Computed values

In5GaP2Sb4 (Cm), -1% biaxial strain in the (001) plane / DFT-PBE / unit-cell parameter a 23.09 angstrom / cell length b 4.439 angstrom / c lattice constant 7.803 angstrom / density 5.245 g/cm^3 / avg. NN distance r<sub>NN</sub> 2.650 angstrom / shortest In–neighbor distance in the first coordination shell 2.560 angstrom
layered perovskite Sr<sub>2</sub>MoO<sub>4</sub> (I4/mmm), external pressure of 3 GPa / DFT-PBEsol / unit-cell parameter a 3.856 angstrom / c lattice constant 12.75 angstrom / density 5.872 g/cm^3 / avg. NN distance r<sub>NN</sub> 2.105 angstrom / shortest O–neighbor distance in the first coordination shell 1.928 angstrom / maximum first-shell O–neighbour separation r<sub>max</sub> 2.091 angstrom [experiment: Sr2MoO4 (K2MgF4 type, I4/mmm) at ambient pressure: a = 3.92, c = 12.84 Å]
In<sub>2</sub>Ga<sub>2</sub>SSe<sub>3</sub> (P3m1), under biaxial strain of -0.5% in the (0001) plane / PBE+D3(BJ) / unit-cell parameter a 3.822 angstrom / c lattice constant 16.30 angstrom / density 5.139 g/cm^3 / avg. NN distance r<sub>NN</sub> 2.534 angstrom / shortest Se–neighbor distance in the first coordination shell 2.493 angstrom / maximum first-shell Se–neighbour separation r<sub>max</sub> 2.614 angstrom
Bi<sub>2</sub>GaInO<sub>6</sub> (P-6m2) / DFT-PBEsol / unit-cell parameter a 3.675 angstrom / c lattice constant 12.27 angstrom / density 8.082 g/cm^3 / avg. NN distance r<sub>NN</sub> 2.092 angstrom
Ba<sub>3</sub>TiV<sub>2</sub>O<sub>9</sub> (P-3m1) / PBE+U / unit-cell parameter a 5.767 angstrom / c lattice constant 13.96 angstrom
hexagonal cadmium(II) telluride (P6<sub>3</sub>mc), uniaxially strained by +0.5% along [1-100] / DFT-PBEsol / unit-cell parameter a 4.583 angstrom / c lattice constant 7.486 angstrom / density 5.874 g/cm^3 / avg. NN distance r<sub>NN</sub> 2.802 angstrom / shortest Te–neighbor distance in the first coordination shell 2.802 angstrom / maximum first-shell Te–neighbour separation r<sub>max</sub> 2.806 angstrom [experiment: unstrained CdTe (wurtzite, P63mc): a = 4.57, c = 7.47 Å (298 K), density 5.9 g/cm³ (300 K)]
HfSSe (P-3m1), external pressure of 2 GPa / rev-vdW-DF2 / unit-cell parameter a 3.636 angstrom / c lattice constant 11.62 angstrom / density 7.223 g/cm^3 / avg. NN distance r<sub>NN</sub> 2.596 angstrom [experiment: HfSSe (CdI2 type, P-3m1) at ambient pressure: a = 3.694 Å]
HfTi3O8 (P2) / DFT-PBEsol / unit-cell parameter a 4.639 angstrom / cell length b 5.550 angstrom / c lattice constant 4.960 angstrom / density 5.853 g/cm^3 / avg. NN distance r<sub>NN</sub> 1.891 angstrom / β (conventional cell) 90.95 degrees
Mg<sub>5</sub>Cd<sub>2</sub>O<sub>7</sub> (C2/m), under biaxial strain of -1% in the (001) plane / DFT-PBEsol / unit-cell parameter a 9.731 angstrom / cell length b 4.351 angstrom / c lattice constant 6.949 angstrom / density 5.228 g/cm^3 / avg. NN distance r<sub>NN</sub> 2.085 angstrom / shortest Mg–neighbor distance in the first coordination shell 2.035 angstrom
Y2ScInN4 (R3m), at 4 GPa / DFT-PBEsol / unit-cell parameter a 3.329 angstrom / c lattice constant 32.00 angstrom / density 6.385 g/cm^3 / avg. NN distance r<sub>NN</sub> 2.318 angstrom / shortest Y–neighbor distance in the first coordination shell 2.354 angstrom / maximum first-shell Y–neighbour separation r<sub>max</sub> 2.396 angstrom
CuSn3 (C2/m), at 6 GPa / DFT-PBEsol / unit-cell parameter a 6.664 angstrom / cell length b 3.151 angstrom / c lattice constant 8.076 angstrom / density 8.301 g/cm^3 / avg. NN distance r<sub>NN</sub> 2.719 angstrom / shortest Cu–neighbor distance in the first coordination shell 2.629 angstrom
NaYAsBr (R3m), under biaxial strain of +2% in the (0001) plane / DFT (LDA) / unit-cell parameter a 4.206 angstrom / c lattice constant 20.26 angstrom / density 4.281 g/cm^3 / avg. NN distance r<sub>NN</sub> 2.863 angstrom / shortest Y–neighbor distance in the first coordination shell 2.742 angstrom / maximum first-shell Y–neighbour separation r<sub>max</sub> 3.064 angstrom
WTiS<sub>3</sub>Se (P3m1) / rev-vdW-DF2 / unit-cell parameter a 3.315 angstrom / c lattice constant 11.95 angstrom / density 5.942 g/cm^3 / avg. NN distance r<sub>NN</sub> 2.443 angstrom
HfSnO4 (Cmmm), +3% biaxial strain in the (001) plane / DFT-PBEsol / unit-cell parameter a 6.977 angstrom / cell length b 7.029 angstrom / c lattice constant 3.140 angstrom / density 7.790 g/cm^3 / avg. NN distance r<sub>NN</sub> 2.078 angstrom / shortest Sn–neighbor distance in the first coordination shell 2.086 angstrom
Pt<sub>3</sub>NiTe<sub>4</sub> (R3m) / rev-vdW-DF2 / unit-cell parameter a 3.945 angstrom / c lattice constant 39.80 angstrom / density 10.72 g/cm^3 / avg. NN distance r<sub>NN</sub> 2.590 angstrom
ZrNb<sub>3</sub>C<sub>4</sub> (R-3m) / DFT-PBE / unit-cell parameter a 3.206 angstrom / c lattice constant 31.44 angstrom / density 7.439 g/cm^3 / avg. NN distance r<sub>NN</sub> 2.259 angstrom
CdSc<sub>2</sub>S<sub>4</sub> (C2) / DFT (LDA) / unit-cell parameter a 7.839 angstrom / cell length b 11.16 angstrom / c lattice constant 5.543 angstrom / density 3.201 g/cm^3 / avg. NN distance r<sub>NN</sub> 2.426 angstrom
ZrTi3Si8 (Amm2), +1.6% uniaxial strain along [010] / DFT-r2SCAN / unit-cell parameter a 7.149 angstrom / cell length b 3.631 angstrom / c lattice constant 13.85 angstrom / density 4.245 g/cm^3 / avg. NN distance r<sub>NN</sub> 2.512 angstrom / shortest Ti–neighbor distance in the first coordination shell 2.594 angstrom
SnSi3O8 (P2/m), -1.5% uniaxial strain along [001] / DFT-PBEsol / unit-cell parameter a 4.342 angstrom / cell length b 2.824 angstrom / c lattice constant 8.643 angstrom / density 5.185 g/cm^3 / avg. NN distance r<sub>NN</sub> 1.805 angstrom / shortest Sn–neighbor distance in the first coordination shell 1.987 angstrom
ZrTa (P-3m1) / DFT-PBEsol / unit-cell parameter a 2.946 angstrom / c lattice constant 10.56 angstrom / density 11.38 g/cm^3 / avg. NN distance r<sub>NN</sub> 2.946 angstrom / minimum nearest-neighbour distance for Ta 2.946 angstrom
SrYCo<sub>4</sub>C<sub>4</sub> (F222), under biaxial strain of -1% in the (001) plane / DFT-PBEsol / unit-cell parameter a 5.744 angstrom / cell length b 8.548 angstrom / c lattice constant 9.050 angstrom / density 6.880 g/cm^3 / avg. NN distance r<sub>NN</sub> 2.049 angstrom / shortest C–neighbor distance in the first coordination shell 1.870 angstrom
RhCo<sub>3</sub>O<sub>6</sub> (Pc) / PBE+U / unit-cell parameter a 5.404 angstrom / cell length b 5.090 angstrom / c lattice constant 7.357 angstrom / β (conventional cell) 95.10 degrees
Pt<sub>2</sub>Ni<sub>3</sub>Cu<sub>5</sub> (C2/m), uniaxially strained by -1.5% along [100] / DFT-PBE / unit-cell parameter a 4.402 angstrom / cell length b 13.15 angstrom / c lattice constant 4.491 angstrom / density 11.88 g/cm^3 / avg. NN distance r<sub>NN</sub> 2.551 angstrom / shortest Ni–neighbor distance in the first coordination shell 2.543 angstrom
Y<sub>4</sub>Mn<sub>3</sub>ZnO<sub>12</sub> (P-1) / PBE+U / unit-cell parameter a 5.305 angstrom / cell length b 5.699 angstrom / c lattice constant 7.628 angstrom